| crystal | case | theory | remark | result |
|---|---|---|---|---|
| isolated slab with 8 metal-atom layers built from bulk P21/c Hf0.5Zr0.5O2 in the (-111) orientation | Hf and Zr in alternate planes, bare | r2SCAN+rVV10 | not checked against measurements; the k-mesh can miss a band edge | electron affinity (E_vac − bulk EC), higher-E_vac face 2.97 eV; electron affinity (EA) based on the bulk conduction band edge, on the side where the vacuum level is lower 2.94 eV |
| a free-standing (011) film of 8 cation layers cut from polar orthorhombic (Pca21) ZrO2 | polar axis c, with 4 H2O taken up on each face and 1 × (H⁺ taken off on the positive face and H⁺ added on the negative face) per 38 Å² cell | one-shot HSE06 on r2SCAN+rVV10 orbitals and geometries | not checked against measurements; some molecules are loosely bound and turn easily; sensitive to the arrangement of H; the k-mesh can miss a band edge | E_vac − E_CBM(bulk) at the positive polar face 2.20 eV; electron affinity of the P− face measured from the bulk EC 1.26 eV |
| a free-standing (110) film of 8 cation layers cut from polar orthorhombic (Pca21) HfO2 | polar axis c, with 1 × (O replaced by NH) on each face per 36 Å² cell | r2SCAN+rVV10 | not checked against measurements; sensitive to the arrangement of H; the k-mesh can miss a band edge | electron affinity from the bulk CBM, averaged over both surfaces 1.14 eV |
| a free-standing (100) film of 6 cation layers cut from rutile (P42/mnm) TiO2 | 2×2 cell, with 3 NH3 taken up on each face per 54 Å² cell | one-shot HSE06 on r2SCAN+rVV10 orbitals and geometries | not checked against measurements; sensitive to the arrangement of H; one-shot gaps come out too wide in this compound; the k-mesh can miss a band edge | χ (mean of both faces) 1.58 eV; calculated bandgap (counting any surface states) 4.13 eV |